{"compound": "a-InGaZnO4 model prepared by cooling at 270 K/ps", "system": "O atom (bonded to 1 Ga and 2 Zn; 3.54 Å from the defect) at an O vacancy (charge 0; the missing O was bonded to 2 In and 1 Ga; nearest metals In at 1.7 Å, In at 1.8 Å, Ga at 2.4 Å, Ga at 3.5 Å and In at 3.7 Å)", "method": "LAK on r²SCAN geometries", "remark": "such values missed their lab check; a learned potential made the glass; includes a lasting rearrangement of the glass", "¹⁷O quadrupolar coupling constant C_Q [MHz]": 5.13}